Computed values

Task: estimate the PBEsol+DMFT result for a neutral Mn vacancy in RbCuMnTe2 [Imm2] (30-atom cell).
Answer: largest paramagnetic-state d-shell local moment at long times 4.705 μ_B and largest unscreened (instantaneous) d-shell local moment 4.739 μ_B

Task: estimate the PET-OMat-S (machine-learned potential) result for Eu2ZnCu3Ga4 [Cm].
Answer: mean atomic volume 18.7 Å³ per atom

Task: estimate the GGA-PBEsol result for a (11-20)-oriented ordered Mg0.25Zn0.75Rh surface [R-3m] (4.2 Å thick film).
Answer: calculated band gap 0.00 eV

Task: estimate the r²SCAN result for VInF3 [C2/m].
Answer: closest atom–atom distance 1.919 angstrom

Q: What does PBEsol+D3 give for a (110)-oriented Ba2AuSb surface [Fm-3m] (5.7 Å thick film) (remark: doubtful: it includes the strain energy of another functional's geometry)?
A: The surface energy is 0.69 J/m^2.

Q: What does r²SCAN give for a (100)-oriented FeIrPt6 surface [I4/mmm] (9.6 Å thick film)?
A: The density of states within about 0.2 eV of the Fermi energy is 0.919 states/eV per atom, the spin polarization near EF is 1.05 % and the largest local spin magnetic moment μ_spin is 3.606 μ_B.

Q: What does rVV10 give for a sheet of NiTeS [P3m1] (1 layer)?
A: The cleavage energy is 0.88 J/m^2.

Q: What does PET-MAD-S 1.6 (machine-learned potential) give for Sc2HfGa [P4/mmm]?
A: The formation energy is -0.30 eV atom⁻¹.

Q: What does r²SCAN give for a (111)-oriented Pt3In8Ga surface [Pm-3m] (7.4 Å thick film)?
A: The surface energy is 0.74 J/m^2.

Task: estimate the HSE12 result for the (11-20) surface of Cd3ZnSTe3 [R3m] (6.6 Å film).
Answer: calculated smallest valence-to-conduction band gap at the same k-point 2.618 eV

Q: What does MS1 give for Sb_Ge (site 3 of 4) in GeSiC [P1] (1-in-8 replacement)?
A: The density of states within about 0.4 eV of the Fermi energy is 0.150 states/eV per atom.

Q: What does r²SCAN give for Se_Te (site 1 of 3) in Sc4SiTe3 [P2/c] (1-in-12 replacement)?
A: The lattice parameter a is 7.120 angstrom, the unit cell dimension b is 8.167 angstrom, the lattice parameter c is 7.012 angstrom, the average distance from the impurity site to the 6 nearest atoms is 2.825 angstrom and the per-atom volume change ΔV/V0 is -1.453 %.